First-principles data

Crystal; Case; Theory; Remark; EB(Sn 3d5/2) − EB(substrate Sn 3d5/2) [eV]
fluorinated rutile SnO2(110), with 4.7 terminal F and 4.7 bridging F per nm²; "surface Sn atom (bonded to 5 O, and to O of the adsorbate; 1.9 Å below the adsorbate-free surface's top heavy atom) beside reacted MoO2Cl2 (turned into Cl2FMoO2 (with F from the slab, on F and Sn)), coverage 0.78 per nm²"; HSE06 ΔSCF on r2SCAN+rVV10 geometries; "its lab check passed, but had no case like this; other products may be lower"; -0.25